Computed values

crystal	system	method	remark	energy relative to the separated atoms at R = 0.45 Å [eV]	energy relative to the separated atoms at R = 0.5 Å [eV]	energy relative to the separated atoms at R = 0.6 Å [eV]	energy relative to the separated atoms at R = 0.7 Å [eV]	energy relative to the separated atoms at R = 0.8 Å [eV]	energy relative to the separated atoms at R = 0.9 Å [eV]
an isolated pair of neutral O and Rb atoms	lowest electronic state found, relative to the separate atoms	scalar-relativistic ωB97M-V	not checked against measurements	849.0	631.4	369.0	219.6	128.8	75.12